Simulation summary

At the PBEsol level, monoclinic P21/c HfO$_2$ co-doped with La (12.5%) and Nb (12.5%) on the cation sublattice (stress-free, one quasi-random Hf24La4Nb4O64 cell) (remark: not checked against measurements) shows a shortest cell edge in the pseudocubic setting of 5.157 Å, a pseudocubic lattice parameter b$_{pc}$, with a$_{pc}$ ≤ b$_{pc}$ ≤ c$_{pc}$ of 5.246 Å and a maximum pseudocubic lattice parameter of 5.315 Å.
According to HSE06, monoclinic (P21/c) ZrO2 with Co on 9.38% of the cation sites and compensating vacancies on 4.69% of the O sites (stress-free, one quasi-random Zr29Co3O61 cell) (remark: not checked against measurements) has a shortest cell edge in the pseudocubic setting of 5.153 Å, a pseudocubic lattice parameter b$_{pc}$, with a$_{pc}$ ≤ b$_{pc}$ ≤ c$_{pc}$ of 5.155 Å and a maximum pseudocubic lattice parameter of 5.308 Å.
At the LDA level, tetragonal (P42/nmc) Hf0.5Zr0.5O2 with Gd on 6.25% of the cation sites and Ta on 6.25% of the cation sites (stress-free, one quasi-random Hf14Zr14Gd2Ta2O64 cell) (remark: not checked against measurements) shows a shortest cell edge in the pseudocubic setting of 5.032 Å, a pseudocubic lattice parameter b$_{pc}$, with a$_{pc}$ ≤ b$_{pc}$ ≤ c$_{pc}$ of 5.047 Å and a maximum pseudocubic lattice parameter of 5.110 Å.
At the r2SCAN level, tetragonal (P42/nmc) ZrO2 with Ge on 6.25% of the cation sites (clamped to the polar phase's (111) plane at +3% biaxial strain, in its own lowest orientation, one quasi-random Zr30Ge2O64 cell) (remark: not checked against measurements; the tetragonal cell is distorted, and is tetragonal only on average) shows a shortest cell edge in the pseudocubic setting of 5.117 Å, a pseudocubic lattice parameter b$_{pc}$, with a$_{pc}$ ≤ b$_{pc}$ ≤ c$_{pc}$ of 5.158 Å and a maximum pseudocubic lattice parameter of 5.290 Å.